Crystal & Symmetry & System & Method & Result & measured \\
\hline
PtHg$_2$GaPb$_2$ & R$\bar{3}$m & substitutional Ag on the Pt site, 1 in 4 & PBE & unit-cell parameter a 4.775 Å; lattice parameter c 24.30 Å; average distance from the dopant site to its 8 nearest neighbors 3.021 Å; lattice volume change on a per-atom basis 1.505 % & - \\
Heusler MnCo2Si & Fm-3m & Pt substituting for Co, 1 in 16 & PBEsol & unit-cell parameter a 5.601 Å; average distance from the dopant site to its 8 nearest neighbors 2.510 Å; lattice volume change on a per-atom basis 2.257 % & - \\
OsPAs & Pmn21 & Ge substituting for As, 1 in 8 & PBE & unit-cell parameter a 2.991 Å; unit cell dimension b 5.324 Å; lattice parameter c 6.100 Å; average distance from the dopant site to its 4 nearest neighbors 2.517 Å; lattice volume change on a per-atom basis 0.298 % & - \\
SrPbHf2O6 & I-42m & - & PBEsol & unit-cell parameter a 5.732 Å; lattice parameter c 8.291 Å & - \\
SnIrO4 & I41md & - & PBEsol & unit-cell parameter a 6.541 Å; lattice parameter c 6.420 Å & - \\
MgCu2-type ZrFe$_2$ & - & substitutional Co on the Fe site, 1 in 16 & PBEsol & unit-cell parameter a 6.915 Å; average distance from the dopant site to its 6 nearest neighbors 2.451 Å; lattice volume change on a per-atom basis -0.235 % & - \\
palladium ditelluride & Pa$\bar{3}$ & - & PBE & unit-cell parameter a 6.690 Å; crystallographic density D$_x$ 8.021 g/cm³; nearest-neighbor distance averaged over all atoms 2.767 Å; smallest interatomic separation 2.767 Å & PdTe2 (CdI2 type, P-3m1): density 8.29 g/cm³ (polycrystal) \\
Hg$_2$ZnTe$_3$ & P1 & substitutional Sb on the Te site (site 5 of 6), 1 in 12 & r²SCAN & unit-cell parameter a 4.473 Å; unit cell dimension b 7.889 Å; lattice parameter c 11.99 Å; average distance from the dopant site to its 4 nearest neighbors 2.694 Å; lattice volume change on a per-atom basis -0.584 % & - \\
Au$_5$Sn & R32 & substitutional In on the Sn site, 1 in 4 & PBE & unit-cell parameter a 5.153 Å; lattice parameter c 14.86 Å; average distance from the dopant site to its 12 nearest neighbors 2.987 Å; lattice volume change on a per-atom basis -0.305 % & - \\
Sc$_3$InGa$_2$N$_6$ & Cm & substitutional O on the N site (next to 1 Ga and 5 Sc), 1 in 12 & r²SCAN & unit-cell parameter a 16.16 Å; unit cell dimension b 3.126 Å; lattice parameter c 5.500 Å; average distance from the dopant site to its 6 nearest neighbors 2.275 Å; lattice volume change on a per-atom basis 0.106 % & - \\
Pt$_2$PbO$_4$ & P$\bar{1}$ & substitutional N on the O site (site 4 of 4), 12.5% N & PBEsol & unit-cell parameter a 5.549 Å; unit cell dimension b 6.133 Å; lattice parameter c 6.660 Å; average distance from the dopant site to its 3 nearest neighbors 1.938 Å; lattice volume change on a per-atom basis -0.442 % & - \\
ordered HfGe$_{0.5}$Si$_{0.5}$O$_4$ & I$\bar{4}$m2 & substitutional Ta on the Ge site, 1 in 4 & PBEsol & unit-cell parameter a 6.643 Å; lattice parameter c 6.173 Å; average distance from the dopant site to its 4 nearest neighbors 1.876 Å; lattice volume change on a per-atom basis 1.413 % & - \\